Calculated properties

DFT-r2SCAN predicts that a free-standing 0.63 nm thick (110) film of RhAl in Pm-3m (3 atomic layers, with 8 F atoms/nm² adsorbed in an ordered layer on the top face, 300 K, current along [001], by projection on atomic spheres) has a ballistic conductance projected onto the F adsorbate, normalized to the total of 2.5 %, a fraction of the ballistic conductance carried by layer 1 from the top (Al/Rh) of 40.2 %, a fraction of the ballistic conductance carried by layer 2 from the top (Al/Rh) of 27.0 % and a fraction of the ballistic conductance carried by layer 3 from the top (Al/Rh) of 30.3 %.
DFT-r2SCAN predicts that a suspended (100)-oriented film, 0.64 nm in thickness, of N1 Ti1 in Fm-3m, no. 225 (3 atomic planes, ordered array of 5.6 Cl adatoms per nm² on the upper surface, at 300 K, current flow in the [011] direction, resolved by projecting onto atom-centered spheres) has a ballistic conductance projected onto the Cl adsorbate, normalized to the total of 0.4 %, a fraction of the ballistic conductance carried by layer 1 from the top (Ti/N) of 21.6 %, a fraction of the ballistic conductance carried by layer 2 from the top (Ti/N) of 40.5 % and a fraction of the ballistic conductance carried by layer 3 from the top (Ti/N) of 37.5 %.
DFT-r2SCAN predicts that a suspended (111)-oriented film, 4.97 nm in thickness, of Ni1 Si2 in Fm-3m, no. 225 (48-atomic-layer slab, Si-terminated on both sides, unrelaxed spacing of 0.78 Å to the subsurface Ni layer, T = 300 K, transport along [10-1], projected onto atomic spheres) has a fraction of the ballistic conductance carried by layer 43 from the top (Si) of 1.1 %, a fraction of the ballistic conductance carried by layer 44 from the top (Ni) of 3.5 %, a fraction of the ballistic conductance carried by layer 45 from the top (Si) of 0.9 %, a fraction of the ballistic conductance carried by layer 46 from the top (Si) of 0.7 %, a fraction of the ballistic conductance carried by layer 47 from the top (Ni) of 4.1 % and a fraction of the ballistic conductance carried by layer 48 from the top (Si) of 1.8 %.
DFT-r2SCAN gives a suspended (010)-oriented film, 0.67 nm in thickness, of Ni1 Si1 in Pnma, no. 62 (4 monolayers, 300 K, transport along [100], projected onto atomic spheres) a fraction of the ballistic conductance carried by layer 1 from the top (Ni/Si) of 29.3 % and a fraction of the ballistic conductance carried by layer 2 from the top (Ni/Si) of 20.7 %.
DFT-r2SCAN gives a suspended (110)-oriented film, 1.13 nm in thickness, of Mo1 Si2 in I4/mmm, no. 139 (5 atomic planes, ordered array of 5.6 O adatoms per nm² on the upper surface, at 300 K, current flow in the [1-1-1] direction, resolved by projecting onto atom-centered spheres) a ballistic conductance projected onto the O adsorbate, normalized to the total of 3.3 %, a fraction of the ballistic conductance carried by layer 1 from the top (Mo/Si) of 27.0 %, a fraction of the ballistic conductance carried by layer 2 from the top (Mo/Si) of 7.4 %, a fraction of the ballistic conductance carried by layer 3 from the top (Mo/Si) of 6.0 %, a fraction of the ballistic conductance carried by layer 4 from the top (Mo/Si) of 7.0 % and a fraction of the ballistic conductance carried by layer 5 from the top (Mo/Si) of 49.4 %.
DFT-r2SCAN predicts that a suspended (100)-oriented film, 0.71 nm in thickness, of Co1 Si2 in Fm-3m, no. 225 (thickness 5 atomic layers, two Si-terminated surfaces, plus an ordered top-side H adlayer, areal density 7.1 at./nm², T = 300 K, I ∥ [011], resolved by atomic-sphere weights) has a ballistic conductance projected onto the H adsorbate, normalized to the total of 0.5 %, a fraction of the ballistic conductance carried by layer 1 from the top (Si) of 12.1 %, a fraction of the ballistic conductance carried by layer 2 from the top (Co) of 29.0 %, a fraction of the ballistic conductance carried by layer 3 from the top (Si) of 6.3 %, a fraction of the ballistic conductance carried by layer 4 from the top (Co) of 33.9 % and a fraction of the ballistic conductance carried by layer 5 from the top (Si) of 18.2 %.
DFT-r2SCAN predicts that a suspended (10-10)-oriented film, 1.17 nm in thickness, of Ru in P63/mmc, no. 194 (10-atomic-layer film at 300 K, current flow parallel to [1-210], two Ru-terminated surfaces with a first interlayer distance of 0.78 Å as cleaved, 8.7 ordered N adatoms per nm² on the upper one, from atomic-sphere projection weights) (remark: magnetic here, unlike the bulk, perhaps spuriously; functionals differ widely on its moments) has a proportion of the total ballistic conductance G_bal in atomic plane 6, counting from the top of 8.6 %, a proportion of the total ballistic conductance G_bal in atomic plane 7, counting from the top of 8.5 %, a proportion of the total ballistic conductance G_bal in atomic plane 8, counting from the top of 9.9 %, a proportion of the total ballistic conductance G_bal in atomic plane 9, counting from the top of 11.7 % and a proportion of the total ballistic conductance G_bal in atomic plane 10, counting from the top of 11.4 %.
DFT-r2SCAN gives a suspended (111)-oriented film, 0.73 nm in thickness, of Mo in Im-3m, no. 229 (8 atomic planes, ordered array of 5.8 N adatoms per nm² on the upper surface, at 300 K, current flow in the [10-1] direction, resolved by projecting onto atom-centered spheres) a proportion of the total ballistic conductance G_bal in atomic plane 6, counting from the top of 14.9 %, a proportion of the total ballistic conductance G_bal in atomic plane 7, counting from the top of 12.9 % and a proportion of the total ballistic conductance G_bal in atomic plane 8, counting from the top of 14.3 %.
DFT-r2SCAN gives a free-standing 1.12 nm thick (111) film of RuAl in Pm-3m (13 atomic layers, both faces Al-terminated, with 6.5 N atoms/nm² adsorbed in an ordered layer on the top face, 300 K, current along [10-1], by projection on atomic spheres) (remark: the adsorbed layer is unstable against desorbing as molecules) a fraction of the ballistic conductance carried by layer 6 from the top (Ru) of 13.6 %, a fraction of the ballistic conductance carried by layer 7 from the top (Al) of 0.3 %, a fraction of the ballistic conductance carried by layer 8 from the top (Ru) of 14.9 %, a fraction of the ballistic conductance carried by layer 9 from the top (Al) of 0.5 %, a fraction of the ballistic conductance carried by layer 10 from the top (Ru) of 16.4 % and a fraction of the ballistic conductance carried by layer 11 from the top (Al) of 0.6 %.
DFT-r2SCAN gives a free-standing [2-1-10] nanowire (d = 0.95 nm) of Mo1 P1 in P-6m2, no. 187 (16-atom Mo8P8 repeat unit, axial transport at 300 K, atomic-sphere projection) (remark: magnetic here, unlike the bulk, perhaps spuriously) a fraction of the ballistic conductance carried by undercoordinated atoms of 64.0 %.
DFT-r2SCAN predicts that a suspended (100)-oriented film, 1.72 nm in thickness, of As1 Ta1 in I41md, no. 109 (10 monolayers, 300 K, transport along [010], projected onto atomic spheres) (remark: very sensitive to the Fermi level) has a fraction of the ballistic conductance carried by layer 1 from the top (Ta/As) of 13.7 %, a fraction of the ballistic conductance carried by layer 2 from the top (Ta/As) of 10.4 %, a fraction of the ballistic conductance carried by layer 3 from the top (Ta/As) of 10.9 %, a fraction of the ballistic conductance carried by layer 4 from the top (Ta/As) of 7.1 % and a fraction of the ballistic conductance carried by layer 5 from the top (Ta/As) of 8.0 %.
DFT-r2SCAN gives a free-standing 1.35 nm diameter [001] nanowire of CuAl2 in I4/mcm (48 atoms per repeat, as Al32Cu16, 300 K, current along the wire, by projection on atomic spheres) (remark: partly reconstructed from the ideal cut) a fraction of the ballistic conductance carried by undercoordinated atoms of 61.0 %.
DFT-r2SCAN predicts that a free-standing [110] nanowire (d = 1.33 nm) of Ta in Im-3m, no. 229 (36 atoms per unit cell, T = 300 K, transport along the wire axis, projected onto atomic spheres) (remark: magnetic here, unlike the bulk, perhaps spuriously; functionals differ widely on its moments; the k-mesh may miscount a channel) has a fraction of the ballistic conductance carried by undercoordinated atoms of 71.0 %.
DFT-PBEsol predicts that a free-standing [0001] nanowire (d = 0.85 nm) of Co in P63/mmc, no. 194 (22 atoms per unit cell, T = 300 K, transport along the wire axis, projected onto atomic spheres) (remark: a lower magnetic state may have been missed) has a fraction of the ballistic conductance carried by undercoordinated atoms of 82.0 %.
DFT-r2SCAN predicts that a suspended (001)-oriented film, 1.49 nm in thickness, of Si2 Ti1 in Fddd, no. 70 (slab of 7 atomic planes at 300 K, current flow parallel to [1-10], indexed with a shortest and c longest, site-projected within atomic spheres) has a fraction of the ballistic conductance carried by layer 1 from the top (Ti/Si) of 18.0 %, a fraction of the ballistic conductance carried by layer 2 from the top (Ti/Si) of 11.2 %, a fraction of the ballistic conductance carried by layer 3 from the top (Ti/Si) of 12.7 %, a fraction of the ballistic conductance carried by layer 4 from the top (Ti/Si) of 11.5 %, a fraction of the ballistic conductance carried by layer 5 from the top (Ti/Si) of 11.7 % and a fraction of the ballistic conductance carried by layer 6 from the top (Ti/Si) of 12.5 %.
DFT-r2SCAN gives a suspended (11-20)-oriented film, 1.75 nm in thickness, of C1 W1 in P-6m2, no. 187 (12 monolayers, 300 K, transport along [0001], projected onto atomic spheres) (remark: magnetic here, unlike the bulk, perhaps spuriously; functionals differ widely on its moments) a fraction of the ballistic conductance carried by layer 1 from the top (W/C) of 19.7 %, a fraction of the ballistic conductance carried by layer 2 from the top (W/C) of 11.2 %, a fraction of the ballistic conductance carried by layer 3 from the top (W/C) of 8.5 %, a fraction of the ballistic conductance carried by layer 4 from the top (W/C) of 4.0 %, a fraction of the ballistic conductance carried by layer 5 from the top (W/C) of 3.6 % and a fraction of the ballistic conductance carried by layer 6 from the top (W/C) of 2.9 %.